crystal & space group & functional & threshold energy for direct absorption of 1 per micrometer [eV] & calculated energy difference ΔE (absorption onset minus band gap) [eV] & threshold energy for direct absorption of 10 per micrometer [eV] & α_direct at λ = 589 nm [per μm] & ideal solar cell efficiency for a 0.5 μm thick absorber with direct absorption only [%] \\
\hline
C10H18OS4 & P21 & r2SCAN+rVV10 shifted to the HSE06 gap & 4.44 & 0.15 & 6.41 & 0.00 & 0.0 \\
triclinic LiSc(IO₃)₄ & P-1 & r2SCAN+rVV10 shifted to the HSE06 gap & 4.94 & 0.09 & 5.24 & 0.00 & 0.0 \\
OsC4O4Cl2 & P42/mnm & r2SCAN+rVV10 shifted to the HSE06 gap & 3.85 & 0.17 & 3.90 & 0.00 & 0.2 \\
trigonal Cs₂PoF₆ & P-3m1 & r2SCAN shifted to the HSE06 gap+SOC & 4.99 & 0.07 & 4.99 & 0.00 & 0.0 \\
In2ThCl6 & P21/c & r2SCAN+rVV10 shifted to the HSE06 gap & 4.40 & 0.11 & 4.60 & 0.00 & 0.0 \\
C6H5Cl3Se & P-1 & r2SCAN+rVV10 shifted to the HSE06 gap & 3.47 & 0.45 & 3.69 & 0.00 & 2.2 \\
trigonal TlRhMo₂O₈ & P-3m1 & r2SCAN shifted to the HSE06 gap & 3.56 & 0.13 & 3.56 & 0.00 & 1.0 \\
rhombohedral K₂BeMnCl₆ & R32 & r2SCAN+U+rVV10 shifted to the HSE06 gap & 5.57 & 0.61 & 6.59 & 0.00 & 0.0 \\
RbTa3O6(SeO3)2 & P-3m1 & r2SCAN shifted to the HSE06 gap & 4.61 & 0.43 & 4.85 & 0.00 & 0.0 \\
rhombohedral FrRbBr₂ & R-3m & r2SCAN+rVV10 shifted to the HSE06 gap & 5.25 & 0.03 & 6.10 & 0.00 & 0.0 \\
hexagonal LuHI₂ & P6₃/mmc & r2SCAN+rVV10 shifted to the HSE06 gap & 4.19 & 0.52 & 4.26 & 0.00 & 0.0 \\
orthorhombic ZnSiO₃ & Ibam & r2SCAN shifted to the HSE06 gap & 5.94 & 0.23 & 7.04 & 0.00 & 0.0 \\
Ba4SrBr10 & I4/m & r2SCAN+rVV10 shifted to the HSE06 gap & 6.06 & 0.38 & 6.44 & 0.00 & 0.0 \\
PbIn2SnCl6 & R3 & r2SCAN shifted to the HSE06 gap+SOC & 3.19 & 0.17 & 3.23 & 0.00 & 2.7 \\
triclinic Ba₂MoO₅ & P1 & r2SCAN shifted to the HSE06 gap & 3.75 & 0.17 & 4.17 & 0.00 & 0.4 \\
triclinic Ca₂PbSi₃O₉ & P-1 & r2SCAN shifted to the HSE06 gap+SOC & 5.43 & 0.00 & 5.56 & 0.00 & 0.0 \\
SrAgBiF6 & P42nm & r2SCAN shifted to the HSE06 gap+SOC & 4.61 & 0.10 & 4.79 & 0.00 & 0.0 \\
monoclinic CoSO₄·H₂O & C2/c & r2SCAN+U shifted to the HSE06 gap & 5.07 & 0.17 & 5.71 & 0.00 & 0.0 \\
trigonal TlCeVCl₆ & P-31c & r2SCAN+U+rVV10 shifted to the HSE06 gap & 4.31 & 0.56 & 4.35 & 0.00 & 0.0 \\
tetragonal CsRbCl₂F₈ & I-4 & r2SCAN shifted to the HSE06 gap & 5.51 & 0.22 & 5.97 & 0.00 & 0.0 \\
alluaudite-type NaCdIn₂(PO₄)₃ & - & r2SCAN shifted to the HSE06 gap & 6.12 & 1.00 & 6.98 & 0.00 & 0.0 \\
orthorhombic Rb₂KLiBr₄ & Imma & r2SCAN+rVV10 shifted to the HSE06 gap & 5.37 & 0.01 & 6.19 & 0.00 & 0.0 \\
monoclinic AgCuP₂O₆ & C2/c & r2SCAN shifted to the HSE06 gap & 3.71 & 0.39 & 6.75 & 0.00 & 0.8 \\
orthorhombic BaCuO₂Br & Cmcm & r2SCAN shifted to the HSE06 gap & 2.91 & 0.27 & 3.88 & 0.00 & 4.5 \\
C12H14CuF3O2 & P-1 & r2SCAN+rVV10 shifted to the HSE06 gap & 3.51 & 0.06 & 4.28 & 0.00 & 1.1 \\
tetragonal Li₄UO₅ & I4/m & r2SCAN shifted to the HSE06 gap & 4.29 & 0.25 & 4.91 & 0.00 & 0.0 \\
tetragonal Sc₂SiO₅ & I4₁/amd & r2SCAN shifted to the HSE06 gap & 4.86 & 0.34 & 6.80 & 0.00 & 0.0 \\
monoclinic C₁₂H₈B₂Br₂O₂ & P2₁/c & r2SCAN+rVV10 shifted to the HSE06 gap & 3.94 & 0.48 & 3.97 & 0.00 & 0.0 \\
rhombohedral CsAg₂CeCl₆ & R-3 & r2SCAN+U shifted to the HSE06 gap & 5.33 & 0.81 & 6.08 & 0.00 & 0.0 \\
monoclinic C₃H₅LiO₄ & P2₁/c & r2SCAN+rVV10 shifted to the HSE06 gap & 6.95 & 0.11 & 7.10 & 0.00 & 0.0 \\
monoclinic Mg₂AsPO₇ & Cm & r2SCAN shifted to the HSE06 gap & 6.48 & 0.25 & 7.51 & 0.00 & 0.0 \\
tetragonal SrMg₃₀FeO₃₂ & P4/mmm & r2SCAN+U shifted to the HSE06 gap & 5.69 & 2.13 & 6.25 & 0.00 & 0.0 \\